a free-standing (100) film of 8 cation layers cut from tetragonal (P42/nmc) ZrO2 (indexed on a 3.6 × 3.6 × 5.2 Å cell, with 1 HF taken up on each face per 37 Å² cell) was studied in r²SCAN+rVV10 (remark: not checked against measurements), where its mean metal–ligand bond distance ⟨d⟩ in metal layer 1 numbered from the surface and averaged over the two faces equals 2.089 Å, its mean metal–ligand bond distance ⟨d⟩ in metal layer 2 numbered from the surface and averaged over the two faces equals 2.168 Å, its mean metal–ligand bond distance ⟨d⟩ in metal layer 3 numbered from the surface and averaged over the two faces equals 2.147 Å and its mean metal–ligand bond distance ⟨d⟩ in metal layer 4 numbered from the surface and averaged over the two faces equals 2.153 Å. a free-standing (011) slab of monoclinic (P21/c) Hf0.5Zr0.5O2 with 8 cation layers (alternating Hf and Zr planes, 2×1 supercell, clean surfaces) was studied in r²SCAN+rVV10 (remark: not checked against measurements), where its mean metal–ligand bond distance ⟨d⟩ in metal layer 1 numbered from the surface and averaged over the two faces equals 2.070 Å, its mean metal–ligand bond distance ⟨d⟩ in metal layer 2 numbered from the surface and averaged over the two faces equals 2.128 Å, its mean metal–ligand bond distance ⟨d⟩ in metal layer 3 numbered from the surface and averaged over the two faces equals 2.131 Å and its mean metal–ligand bond distance ⟨d⟩ in metal layer 4 numbered from the surface and averaged over the two faces equals 2.136 Å.